Calculated properties

transition-state theory on r²SCAN+rVV10 gives the reaction B-O + H2 → B-H + H-O of one molecule with one B-O bond in borophosphosilicate glass (BPSG) with 3 B and 2 P atoms per 14 Si atoms (Si<sub>28</sub>B<sub>6</sub>P<sub>4</sub>O<sub>75</sub> cell) (at one 1.35 Å bond picked as typical, with the attacked B bonded to 3 O, and the leaving O to 1 B and 1 Si at an angle of 149° to the bond) (remark: not checked against measurements; the glass is a bond-switching model; the attacked bond doesn't fully break; no tunnelling or back reaction) a log₁₀(k<sub>0</sub>/s⁻¹) at 900 °C, with the zero-point term absorbed into the prefactor k<sub>0</sub> of 10.8.
transition-state theory on r²SCAN+rVV10 predicts that the reaction Si-CH3 + NH3 → Si-NH2 + CH4 of one molecule with one Si-CH3 bond in organosilicate glass (SiCOH) with CH3/Si = 1/3 (Si<sub>30</sub>C<sub>10</sub>O<sub>55</sub>H<sub>30</sub> model) (at one 1.83 Å bond picked for a low product, with the attacked Si bonded to 3 O and 1 C, and the leaving C to 3 H and 1 Si at angles of 109°, 112° and 113° to the bond) (remark: not checked against measurements; the glass is a bond-switching model; no tunnelling or back reaction) has a log₁₀(k<sub>0</sub>/s⁻¹) at 25 °C, with the zero-point term absorbed into the prefactor k<sub>0</sub> of 16.4, a log10(k/s⁻¹) at 400 °C, with the molecule already next to the bond of -0.4, a log10 of the number of reactions per bond per second at 400 °C when equilibrated with the gas at 1 bar of -9.2, a log₁₀(k<sub>0</sub>/s⁻¹) at 400 °C, with the zero-point term absorbed into the prefactor k<sub>0</sub> of 14.7, a log10(k/s⁻¹) at 900 °C, with the molecule already next to the bond of 5.6 and a log10 of the number of reactions per bond per second at 900 °C when equilibrated with the gas at 1 bar of -2.8.
transition-state theory on r²SCAN+rVV10 gives the reaction Si-O + H2 → Si-H + H-O of one molecule with one Si-O bond in amorphous SiOCN containing 11 atomic percent hydrogen (modeled as Si<sub>40</sub>O<sub>40</sub>N<sub>18</sub>C<sub>10</sub>H<sub>14</sub>) (at one 1.63 Å bond picked as typical, with the attacked Si bonded to 3 O and 1 C, and the leaving O to 2 Si at an angle of 160° to the bond) (remark: not checked against measurements; the glass is a bond-switching model; no tunnelling or back reaction) a log₁₀(k<sub>0</sub>/s⁻¹) at 25 °C, with the zero-point term absorbed into the prefactor k<sub>0</sub> of 10.8, a log10(k/s⁻¹) at 400 °C, with the molecule already next to the bond of -8.6, a log10 of the number of reactions per bond per second at 400 °C when equilibrated with the gas at 1 bar of -16.0, a log₁₀(k<sub>0</sub>/s⁻¹) at 400 °C, with the zero-point term absorbed into the prefactor k<sub>0</sub> of 11.2, a log10(k/s⁻¹) at 900 °C, with the molecule already next to the bond of -0.1 and a log10 of the number of reactions per bond per second at 900 °C when equilibrated with the gas at 1 bar of -6.5.
transition-state theory on r²SCAN+rVV10 predicts that the reaction Si-O + HBr → Si-Br + H-O of one molecule with one Si-O bond in organosilicate glass (SiCOH) with 25% of the bridging O atoms replaced by CH<sub>2</sub> (Si<sub>32</sub>C<sub>16</sub>O<sub>48</sub>H<sub>32</sub> supercell) (at one 1.62 Å bond picked as typical, with the attacked Si bonded to 4 O, and the leaving O to 2 Si at an angle of 144° to the bond) (remark: not checked against measurements; the glass is a bond-switching model; the attacked bond doesn't fully break; no tunnelling or back reaction) has a log₁₀(k<sub>0</sub>/s⁻¹) at 900 °C, with the zero-point term absorbed into the prefactor k<sub>0</sub> of 12.1.